crystal & system & theory & remark & result \\
\hline
wurtzite AlN & $\mathrm{v_{Al}}$-mediated $\mathrm{Fe_{Al}}$ diffusion, -3 charge state, unpaired electrons: 5 & HSE06 & - & barrier to migration along the (0 0 1) plane 2.33 eV; energy of the highest saddle point for an impurity jump 1.41 eV \\
bulk 2H-WSe$_2$ & interstitial C diffusion, neutral & CCSD(T) embedded in RPA+ & The program warned of gap_may_close; The region's orbitals weren't clearly set apart from the rest in both structures, so the two regions may not be alike; The program warned of embedding_orbital_count_uncertain and gap_may_close; this method missed its lab check & hopping barrier within the (0 0 1) plane 1.78 eV \\